DFT (PBEsol) run on La3MoW2N6 in C2/m (remark: doubtful: it relaxed to a cell whose proportions differ from the given one's by over 8%) finished: longitudinal wave velocity of the polycrystalline aggregate = 6.220 km/s, shear sound speed (polycrystalline) = 3.639 km/s, Debye temperature from elastic constants = 498.4 K
r2SCAN meta-GGA run on (001)-oriented AuAg surface in Pmma, 20.0 Å thick film finished: DOS within ~0.2 eV of EF = 0.269 states/eV per atom